Calculated properties

| Compound | Space group | Case | Theory | Result |
|---|---|---|---|---|
| Ba3IrC3N3 | #176 | - | r2SCAN | lattice thermal conductivity along a at 300 K by the Boltzmann equation in r2SCAN 1.54 W/(m K); lattice thermal conductivity along b at 300 K by the Boltzmann equation in r2SCAN 1.54 W/(m K); lattice thermal conductivity along c at 300 K by the Boltzmann equation in r2SCAN 2.86 W/(m K); free path beyond which half of the heat is carried at 300 K by the Boltzmann equation in r2SCAN 35.2 nm; mean lattice thermal conductivity with one isotope of each element at 300 K by the Boltzmann equation in r2SCAN 1.99 W/(m K); share of the heat-carrying phonons' scattering that is by four-phonon collisions at 300 K by the Boltzmann equation in r2SCAN 21.0 % |
| Mg2MnSbO6 | P1 | - | r²SCAN+U | shear modulus 91 GPa; Young's modulus 230 GPa |
| Bi2Ba4O | #107 | (110)-oriented surface | r2SCAN | surface energy 0.46 J/m2 |
| SrAu2GeSe4 | I222 | - | r2SCAN | net moment 0.00 μB/atom |